According to r2SCAN+U, Ba4Y2Cu6NiO15 in Cm has a Ba 5d PDOS at E_F (states/eV/Ba atom) of 0.014, an Y 4d PDOS at E_F (states/eV/Y atom) of 0.005, a Cu 3d PDOS at E_F (states/eV/Cu atom) of 0.15, a Ni 3d PDOS at E_F (states/eV/Ni atom) of 0.068 and an O 2p PDOS at E_F (states/eV/O atom) of 0.19.

At the DFT (r2SCAN) level, Y₅Co₂Au₂ in P-1, #2 shows an Y 4d PDOS at E_F (states/eV/Y atom) of 0.82, a Co 3d PDOS at E_F (states/eV/Co atom) of 0.66 and an Au 5d PDOS at E_F (states/eV/Au atom) of 0.058.

At the DFT (r2SCAN) level, EuNpO₄(OH)·H₂O in P-1, #2 shows a Eu 5d PDOS at E_F (states/eV/Eu atom) of 0.023, a Eu 4f PDOS at E_F (states/eV/Eu atom) of 3.14, a Np 6d PDOS at E_F (states/eV/Np atom) of 0.004, a Np 5f PDOS at E_F (states/eV/Np atom) of 2.53, an O 2p PDOS at E_F (states/eV/O atom) of 0.033 and a H 1s PDOS at E_F (states/eV/H atom) of 0.00.

According to DFT (r2SCAN), La3Co3Cu in Cmcm has a La 5d PDOS at E_F (states/eV/La atom) of 0.57, a La 4f PDOS at E_F (states/eV/La atom) of 0.067, a Co 3d PDOS at E_F (states/eV/Co atom) of 0.47 and a Cu 3d PDOS at E_F (states/eV/Cu atom) of 0.080.

According to DFT (r2SCAN), ScCo₂Ga₃ in Cmcm, #63 has a Sc 3d PDOS at E_F (states/eV/Sc atom) of 0.44, a Co 3d PDOS at E_F (states/eV/Co atom) of 0.83, a Ga 4s PDOS at E_F (states/eV/Ga atom) of 0.024 and a Ga 4p PDOS at E_F (states/eV/Ga atom) of 0.19.

At the r2SCAN+rVV10 level, Y6PTe3Se2 in C2/m shows an Y 4d PDOS at E_F (states/eV/Y atom) of 0.66, a P 3p PDOS at E_F (states/eV/P atom) of 0.033, a Te 5s PDOS at E_F (states/eV/Te atom) of 0.004, a Te 5p PDOS at E_F (states/eV/Te atom) of 0.068 and a Se 4p PDOS at E_F (states/eV/Se atom) of 0.044.

According to DFT (r2SCAN), MgPt in P4/mmm has a Pt 5d PDOS at E_F (states/eV/Pt atom) of 0.10.

At the r2SCAN+rVV10 level, Sr₅Bi₃ in P6₃/mcm, #193 shows a Sr 4d PDOS at E_F (states/eV/Sr atom) of 0.061, a Bi 6s PDOS at E_F (states/eV/Bi atom) of 0.002 and a Bi 6p PDOS at E_F (states/eV/Bi atom) of 0.018.

According to DFT (r2SCAN), Y₄ZnC₂S in P-6m2, #187 has an Y 4d PDOS at E_F (states/eV/Y atom) of 0.19, a Zn 3d PDOS at E_F (states/eV/Zn atom) of 0.004, a C 2p PDOS at E_F (states/eV/C atom) of 0.021 and a S 3p PDOS at E_F (states/eV/S atom) of 0.005.

According to r2SCAN+rVV10, CuAu₂InTe₄ in I-42m, #121 has a Cu 3d PDOS at E_F (states/eV/Cu atom) of 0.30, an Au 5d PDOS at E_F (states/eV/Au atom) of 0.38, an In 5s PDOS at E_F (states/eV/In atom) of 0.019, an In 5p PDOS at E_F (states/eV/In atom) of 0.078, a Te 5s PDOS at E_F (states/eV/Te atom) of 0.011 and a Te 5p PDOS at E_F (states/eV/Te atom) of 0.76.

At the DFT (r2SCAN) level, PdCu₂Au in Pmmn, #59 shows a Pd 4d PDOS at E_F (states/eV/Pd atom) of 0.23, a Cu 3d PDOS at E_F (states/eV/Cu atom) of 0.11 and an Au 5d PDOS at E_F (states/eV/Au atom) of 0.064.

At the DFT (r2SCAN) level, Ca₂Ni₃Rh in R-3m, #166 shows a Ca 3d PDOS at E_F (states/eV/Ca atom) of 0.097, a Ni 3d PDOS at E_F (states/eV/Ni atom) of 0.71 and a Rh 4d PDOS at E_F (states/eV/Rh atom) of 0.55.